formula & space group & theory & result \\
\hline
Fe5B2Pb & #140 & SevenNet-l3i5 (machine-learned potential) & C44 28.54 GPa; Hill-averaged Poisson ratio 0.346; polycrystalline P-wave velocity 3.941 km s⁻¹; polycrystalline shear wave velocity 1.913 km s⁻¹; θ_D from the mean sound velocity 274.8 K \\
Pd2Cu3Ni2 & R3m & SevenNet-0 (machine-learned potential) & C44 41.46 GPa; Hill-averaged Poisson ratio 0.376; polycrystalline P-wave velocity 4.894 km s⁻¹; polycrystalline shear wave velocity 2.182 km s⁻¹; θ_D from the mean sound velocity 313.4 K \\
HfMnIr2 & #225 & HSE03 & C44 131.1 GPa; highest spin moment of any atom 4.349 μ_B; Hill-averaged Poisson ratio 0.329; polycrystalline P-wave velocity 4.508 km s⁻¹; polycrystalline shear wave velocity 2.275 km s⁻¹; θ_D from the mean sound velocity 301.7 K \\
Nb5CoSi2 & #115 & PET-OMat-S (machine-learned potential) & C44 41.83 GPa; Hill-averaged Poisson ratio 0.326; polycrystalline P-wave velocity 5.909 km s⁻¹; polycrystalline shear wave velocity 3.003 km s⁻¹; θ_D from the mean sound velocity 397.9 K \\